Computed values

According to HSE06-D3(BJ)//r2SCAN+rVV10, the reaction Al* + 3 F* + 3 CH3COOH(g) → Al vacancy + Al(CH3COO)3(g) + 3 HF(g) at a top Al atom (originally bonded to 5 F) on surface site with coordination number 5 on α-AlF<sub>3</sub>(01-12) (simulation cell with a 1.92 nm² cross-section parallel to the surface) (remark: r2SCAN+rVV10 missed its lab check on which materials etch) has an overall reaction energy per atom removed of 4.82 eV. According to r2SCAN+rVV10, the etch reaction MnCl2(s) + 2 CF3COOH(g) → Mn(CF3COO)2(g) + 2 HCl(g) of bulk MnCl2 [R-3m] has an overall reaction energy per atom removed of 2.61 eV. At the HSE06-D3(BJ)//r2SCAN+rVV10 level, the etch reaction LaCl3(s) + DME(g) → LaCl3(DME)(g) (DME = 1,2-dimethoxyethane) of LaCl<sub>3</sub>(s) [P63/m] (remark: only r2SCAN+rVV10 has a lab check's verdict) shows an overall reaction energy per atom removed of 1.85 eV. According to RPBE//r2SCAN+rVV10, the reaction Zr* + 4 F* + CH3CN(g) → ZrF4(CH3CN)(g) at the added Zr atom (originally bonded to 6 F) on β-ZrF4(100) with one added ZrF4 unit (1.54 nm² cell) (remark: not checked against measurements) has an overall reaction energy per atom removed of -0.67 eV. At the HSE06-D3(BJ)//r2SCAN+rVV10 level, the reaction Hf* + 4 F* + pyridine(g) → Hf vacancy + HfF4(py)(g) (py = pyridine) at a top Hf atom (originally bonded to 6 F) on amorphous HfOF2 (1.39 nm² cell) (remark: not checked against measurements; one site of one small amorphous model) shows an overall reaction energy per atom removed of 1.42 eV. At the HSE06-D3(BJ)//r2SCAN+rVV10 level, the reaction Hf* + 4 F* + 2 HCOOH(g) → HfF2(HCOO)2(g) + 2 HF(g) at the added Hf atom (originally bonded to 6 F) on HfF<sub>4</sub> (100) with one HfF<sub>4</sub> unit added (simulation cell with a 1.52 nm² cross-section parallel to the surface) (remark: r2SCAN+rVV10 missed its lab check on which materials etch) shows an overall reaction energy per atom removed of 2.03 eV. According to rev-vdW-DF2//r2SCAN+rVV10, the reaction Hf* + 4 F* + Ga(NMe2)3(g) → Hf vacancy + HfF3(NMe2)(g) + GaF(NMe2)2(g) at a top Hf atom (originally bonded to 6 F; already out on the surface, 6.3 Å from its lattice site) on fluorinated monoclinic HfO2(-111), with 18.3 F per nm² (in a rebuilt form of the surface, 1.31 nm² cell) (remark: r2SCAN+rVV10 missed its lab check on which materials etch; the surface has many rebuilt forms, and lower ones may exist; the surface is metastable, as it has a lower form) has an overall reaction energy per atom removed of 2.38 eV. According to r2SCAN+rVV10, the etch reaction Fe(s) + 2 HCl(g) + 2 N2H4(g) → FeCl2(N2H4)2(g) + H2(g) of solid iron [Im-3m] has an overall reaction energy per atom removed of -1.96 eV. According to RPBE//r2SCAN+rVV10, the etch reaction MgF2(s) + 2 Hacnac(g) → Mg(acnac)2(g) + 2 HF(g) (acnac = 4-iminopent-2-en-2-olate) of MgF<sub>2</sub>(s) [P42/mnm] (remark: only r2SCAN+rVV10 has a lab check's verdict) has an overall reaction energy per atom removed of 2.45 eV. At the rev-vdW-DF2//r2SCAN+rVV10 level, the reaction Pd* + 2 Cl* + H2O(g) → Pd vacancy + PdCl(OH)(g) + HCl(g) at a top Pd atom (originally bonded to 4 Cl) on α-PdCl2(110) (1.55 nm² cell) (remark: r2SCAN+rVV10 missed its lab check on which materials etch; another spin state is close in energy) shows an overall reaction energy per atom removed of 5.41 eV. At the r2SCAN+rVV10 level, the reaction Hf* + 4 F* + H(Me2amd)(g) → Hf vacancy + HfF3(Me2amd)(g) + HF(g) (Me2amd = N,N'-dimethylacetamidinate) at a top Hf atom (originally bonded to 6 F) on HfF<sub>4</sub> (-111) surface (simulation cell with a 1.78 nm² cross-section parallel to the surface) (remark: this method missed its lab check on which materials etch) shows an overall reaction energy per atom removed of 3.15 eV. At the rev-vdW-DF2//r2SCAN+rVV10 level, the etch reaction YF3(s) + 2 HCOOH(g) → YF(HCOO)2(g) + 2 HF(g) of YF<sub>3</sub>(s) [Pnma] (remark: only r2SCAN+rVV10 has a lab check's verdict) shows an overall reaction energy per atom removed of 3.64 eV. At the RPBE//r2SCAN+rVV10 level, the etch reaction BaF2(s) + 2 H(Me2amd)(g) → Ba(Me2amd)2(g) + 2 HF(g) (Me2amd = N,N'-dimethylacetamidinate) of bulk BaF2 [Fm-3m] (remark: only r2SCAN+rVV10 has a lab check's verdict) shows an overall reaction energy per atom removed of 4.44 eV. According to rev-vdW-DF2//r2SCAN+rVV10, the etch reaction AgCl(s) + HCOOH(g) → Ag(HCOO)(g) + HCl(g) of bulk AgCl [Fm-3m] (remark: only r2SCAN+rVV10 has a lab check's verdict) has an overall reaction energy per atom removed of 2.61 eV. According to rev-vdW-DF2//r2SCAN+rVV10, the etch reaction 1/2 Ga2O3(s) + 3 HCl(g) + DME(g) → GaCl3(DME)(g) + 1.5 H2O(g) (DME = 1,2-dimethoxyethane) of Ga<sub>2</sub>O<sub>3</sub>(s) [C2/m] (remark: only r2SCAN+rVV10 has a lab check's verdict) has an overall reaction energy per atom removed of -1.13 eV. At the ωB97M-V//r2SCAN+rVV10 level, the reaction Ga* + 3 F* + C2H6(g) → GaF2(C2H5)(g) + HF(g) at the added Ga atom (originally bonded to 6 F) on GaF<sub>3</sub> (01-12) with one GaF<sub>3</sub> unit added (simulation cell with a 2.01 nm² cross-section parallel to the surface) (remark: r2SCAN+rVV10 missed its lab check on which materials etch) shows an overall reaction energy per atom removed of 3.33 eV. According to HSE06-D3(BJ)//r2SCAN+rVV10, the etch reaction SnF4(s) + 3 CF3COOH(g) → SnF(CF3COO)3(g) + 3 HF(g) of SnF<sub>4</sub>(s) [I4/mmm] (remark: only r2SCAN+rVV10 has a lab check's verdict) has an overall reaction energy per atom removed of 1.56 eV. According to HSE06-D3(BJ)//r2SCAN+rVV10, the reaction In* + 3 F* + en(g) → In vacancy + InF3(en)(g) (en = ethylenediamine) at a top In atom (originally bonded to 3 O and 3 F) on surface-fluorinated bixbyite In<sub>2</sub>O<sub>3</sub>(111) (F coverage: 3.4 atoms/nm²) (simulation cell with a 1.78 nm² cross-section parallel to the surface) (remark: not checked against measurements) has an overall reaction energy per atom removed of 4.03 eV. According to r2SCAN+rVV10, the reaction Zn* + 2 F* + 2 Sn(acac)2(g) → Zn vacancy + Zn(acac)2(g) + 2 SnF(acac)(g) at a top Zn atom (originally bonded to 5 F) on ZnF2(101) (1.32 nm² cell) (remark: this method missed its lab check on which materials etch) has an overall reaction energy per atom removed of 2.16 eV. At the ωB97M-V//r2SCAN+rVV10 level, the reaction Al* + 3 F* + 3 CH3SH(g) → Al vacancy + Al(SCH3)3(g) + 3 HF(g) at a top Al atom (originally bonded to 3 O and 3 F) on (0001) surface of fluorinated α-Al<sub>2</sub>O<sub>3</sub>, 15.3 F atoms/nm² (simulation cell with a 1.37 nm² cross-section parallel to the surface) (remark: r2SCAN+rVV10 missed its lab check on which materials etch) shows an overall reaction energy per atom removed of 6.96 eV. According to r2SCAN+rVV10, the reaction Co* + 2 Cl* + Hdmae(g) → Co vacancy + CoCl(dmae)(g) + HCl(g) (dmae = 2-dimethylaminoethoxide) at a top Co atom (originally bonded to 5 Cl) on CoCl2(10-14) (1.49 nm² cell) (remark: this method missed its lab check on which materials etch; its electronic state is in doubt) has an overall reaction energy per atom removed of 2.71 eV. At the HSE06-D3(BJ)//r2SCAN+rVV10 level, the reaction Li* + F* + 2 PEt3(g) → Li vacancy + LiF(PEt3)2(g) at a top Li atom (originally bonded to 5 F) on LiF(100) (1.18 nm² cell) (remark: not checked against measurements) shows an overall reaction energy per atom removed of 2.67 eV. According to ωB97M-V//r2SCAN+rVV10, the reaction Y* + 3 F* + 3 HCOOH(g) → Y vacancy + Y(HCOO)3(g) + 3 HF(g) at a top Y atom (originally bonded to 3 O and 3 F) on surface-fluorinated bixbyite Y<sub>2</sub>O<sub>3</sub>(111) (F coverage: 3.1 atoms/nm²) (simulation cell with a 1.94 nm² cross-section parallel to the surface) (remark: r2SCAN+rVV10 missed its lab check on which materials etch) has an overall reaction energy per atom removed of 8.33 eV. At the r2SCAN+rVV10 level, the reaction Cu* + 2 Cl* + NH3(g) → Cu vacancy + CuCl(NH2)(g) + HCl(g) at a top Cu atom (originally bonded to 4 Cl) on CuCl<sub>2</sub> (001) surface (simulation cell with a 1.67 nm² cross-section parallel to the surface) (remark: this method missed its lab check on which materials etch; a lower magnetic state may exist) shows an overall reaction energy per atom removed of 4.05 eV. According to ωB97M-V//r2SCAN+rVV10, the reaction Ti* + 4 F* + NH3(g) → Ti vacancy + TiF4(NH3)(g) at a top Ti atom (originally bonded to 4 O and 2 F) on fluorinated anatase TiO<sub>2</sub>(101) with an F coverage of 10.3 nm⁻² (simulation cell with a 1.16 nm² cross-section parallel to the surface) (remark: not checked against measurements) has an overall reaction energy per atom removed of 2.72 eV. According to RPBE//r2SCAN+rVV10, the reaction Ni* + 2 F* + 2 Hhfac(g) → Ni vacancy + Ni(hfac)2(g) + 2 HF(g) at a top Ni atom (originally bonded to 5 F) on NiF<sub>2</sub> (110) surface (simulation cell with a 1.20 nm² cross-section parallel to the surface) (remark: r2SCAN+rVV10 missed its lab check on which materials etch; a structure isn't fully relaxed; another spin state is close in energy) has an overall reaction energy per atom removed of 1.12 eV. According to rev-vdW-DF2//r2SCAN+rVV10, the reaction Pb* + 2 F* + HCl(g) → Pb vacancy + PbFCl(g) + HF(g) at a top Pb atom (originally bonded to 7 F) on β-PbF2(111) (1.35 nm² cell) (remark: r2SCAN+rVV10 missed its lab check on which materials etch; may include a rearrangement of the surface; the vacancy's form may be peculiar to r2SCAN+rVV10) has an overall reaction energy per atom removed of 2.95 eV. According to r2SCAN+rVV10, the reaction Sn* + 4 F* + SiBr4(g) → Sn vacancy + SnF3Br(g) + SiFBr3(g) at a top Sn atom (originally bonded to 5 O and 1 F) on fluorinated (110) surface of rutile SnO<sub>2</sub> bearing 9.3 F atoms per nm² (simulation cell with a 1.29 nm² cross-section parallel to the surface) (remark: this method missed its lab check on which materials etch; sensitive to the slab's thickness) has an overall reaction energy per atom removed of 4.79 eV. At the RPBE//r2SCAN+rVV10 level, the etch reaction MgCl2(s) + CH3COOH(g) → MgCl(CH3COO)(g) + HCl(g) of MgCl<sub>2</sub>(s) [R-3m] (remark: only r2SCAN+rVV10 has a lab check's verdict) shows an overall reaction energy per atom removed of 1.36 eV. At the r2SCAN+rVV10 level, the reaction Hf* + 4 Cl* + 3 Hacnac(g) → Hf vacancy + HfCl(acnac)3(g) + 3 HCl(g) (acnac = 4-iminopent-2-en-2-olate) at a top Hf atom (originally bonded to 4 O and 3 Cl) on Cl-terminated (-111) surface of monoclinic HfO<sub>2</sub> with 9.2 Cl atoms per nm² (simulation cell with a 1.31 nm² cross-section parallel to the surface) (remark: this method missed its lab check on which materials etch; includes the strain of a crowded layer; may include a rearrangement of the surface) shows an overall reaction energy per atom removed of 1.11 eV. According to r2SCAN+rVV10, the reaction Ca* + 2 F* + CO(g) → Ca vacancy + CaF2(CO)(g) at a top Ca atom (originally bonded to 7 F) on CaF2(111) (1.52 nm² cell) (remark: not checked against measurements) has an overall reaction energy per atom removed of 6.16 eV. At the HSE06-D3(BJ)//r2SCAN+rVV10 level, the reaction Sc* + 3 CF3COOH(g) → Sc vacancy holding 3 H + Sc(CF3COO)3(g) at a top Sc atom (originally bonded to 5 O) on clean (111) surface of bixbyite Sc<sub>2</sub>O<sub>3</sub> (simulation cell with a 1.67 nm² cross-section parallel to the surface) (remark: r2SCAN+rVV10 missed its lab check on which materials etch) shows an overall reaction energy per atom removed of -0.32 eV.